Crystal & Space group & Case & Functional & Remark & Result \\
\hline
Zr$_{3}$IrCo$_{2}$ & P$\bar{3}$m1 & - & OFR2 & not the ground state & N(E) within ~0.4 eV of E$_{F}$ 0.675 states/eV per atom; spin polarization around the Fermi energy 28.13 %; maximum site-projected spin moment 1.397 μ_B \\
HfWCSi & R3m & at 10 GPa & PBEsol & doubtful: the average over energy may be far from the value at the Fermi level itself, and can even change the other way & N(E) within ~0.2 eV of E$_{F}$ 0.419 states/eV per atom \\
Mg$_{4}$La$_{2}$PtLi & Amm2 & - & r2SCAN+SOC & - & formation energy from the elements -0.37 eV/atom \\
Ru$_{2}$Ge & P$\bar{6}$2m & - & LDA & - & volume per atom 13.8 Å³ per atom \\